Calculated properties

MoVSnS6 (P3m1), at p = 1 GPa by rev-vdW-DF2 => change in volume -2.481 %
chalcopyrite magnesium germanium diphosphide, at p = 1.5 GPa by HSE06 => change in volume -1.957 %
GeBr4 (tetrabromogermane) (I-42m), at p = 4.5 GPa by HSE06+D3 => change in volume -30.09 %
GaCu4Y5 (P4/mmm), at p = 1 GPa by r²SCAN => change in volume -1.318 %
Ag4Au5Sb (P3m1), at p = 16 GPa by r²SCAN => change in volume -11.28 %
Sn2AgCuPd4 (P4/nmm), at p = 8 GPa by r²SCAN => change in volume -4.579 %
Bi2RuTiO6 (R-3m), at 1.5 GPa by r²SCAN => change in volume -1.252 %
Pb7STe6 (R-3m), at p = 8 GPa by r²SCAN => change in volume -12.63 %
Cr4V3 (R-3), at p = 5 GPa by r²SCAN => change in volume -1.931 %
OsBa2P2 (I4/mmm), at p = 1 GPa by r²SCAN => change in volume -2.537 %
MgCdSTe (I-4m2), at p = 4 GPa by r²SCAN => change in volume -5.441 %
HgI (dimercury diiodide) (I4/mmm), at p = 1 GPa by HSE06+D3 => change in volume -7.274 %
Au2In2Sb (P3m1), at 2 GPa by r²SCAN => change in volume -2.854 %
Ga7N3As4 (R3m), at 16 GPa by r²SCAN => change in volume -12.10 %
Co2ScC (P6222), at p = 10 GPa by r²SCAN => change in volume -4.294 %
Mo3TiS2Te6 (P3m1), at p = 3 GPa by r2SCAN+rVV10 => change in volume -6.079 %
Ta4SrO11 (P6322), at p = 8 GPa by HSE06 => change in volume -3.930 %
Al2Pd5Y (I4/mmm), at p = 20 GPa by r²SCAN => change in volume -9.853 %
CoMgK2H6 (P-3m1), at p = 10 GPa by r²SCAN => change in volume -23.49 %
Al3Ga5Te3Se5 (P3m1), at p = 0.5 GPa by HSE06+D3 => change in volume -2.925 %
MoSe2 (molybdenum(IV) selenide) (P-6m2), at p = 1 GPa by HSE06+D3 => change in volume -2.780 %
PICl6 (P-421m), at p = 2 GPa by HSE06+D3 => change in volume -15.78 %
Ga5Mn2 (P4/mbm), at p = 3 GPa by PBEsol => change in volume -2.381 %
Cr4ScC4 (I4/m), at p = 2 GPa by r²SCAN => change in volume -0.895 %